At the DFT-PBEsol level, C14 Laves phase Mg2Cu3Si shows a volume of 14.0 Å³/atom.
At the MACE-MPA-0 (machine-learned potential) level, Ag2TaSbO6 [R-3, no. 148] shows a volume of 12.5 Å³/atom.